First-principles data

A (1 1 0)-oriented surface of Ba4Ca2Sr3 (space group C2/m, monoclinic) (12.5 Å thick layer) was studied in DFT-r2SCAN, where its ⟨dNN⟩ equals 4.060 angstrom, its slab thickness between the outermost nuclei equals 11.68 angstrom and its minimum interatomic distance equals 3.888 angstrom. A (1 0 0)-oriented surface of TiW4 (space group I4/m, tetragonal) (10.6 Å thick layer) was studied in DFT-r2SCAN, where its ⟨dNN⟩ equals 2.663 angstrom, its slab thickness between the outermost nuclei equals 9.454 angstrom and its minimum interatomic distance equals 2.558 angstrom. Within DFT-r2SCAN, the (100) surface of La2Ir2Pt2P3 (space group I-4m2) (6.1 Å film) is found to have a ⟨dNN⟩ of 2.504 angstrom, a slab thickness between the outermost nuclei of 4.485 angstrom and a minimum interatomic distance of 2.302 angstrom. Within DFT-r2SCAN, a (0 1 0)-oriented surface of Au2Ca7Pd2 (space group Imm2, orthorhombic) (15.2 Å thick layer) is found to have a ⟨dNN⟩ of 2.926 angstrom, a slab thickness between the outermost nuclei of 13.91 angstrom and a minimum interatomic distance of 2.794 angstrom.